| compound | symmetry | method | pressure coefficient of the band gap dE_g/dP [meV/GPa] | theoretical dE_g/d ln V [eV] | theoretical V(∂Eg^dir/∂V) [eV] | bulk modulus B [GPa] | lab value |
|---|---|---|---|---|---|---|---|
| alpha-HgS | - | r²SCAN+rVV10 | -168 | 4.09 | 3.87 | 24.3 | bulk modulus = 19.4 GPa (α (cinnabar), 298 K) |
| Ba2MgBiAs | Cmc21 | r²SCAN+rVV10 | 55.4 | -1.91 | -1.91 | 34.4 | - |